First-principles data

Ca2TeF2 (space group P-3m1), -1.5% biaxial strain in the (11-20) plane
functional: DFT (PBEsol)
calculated energy gap: 1.45 eV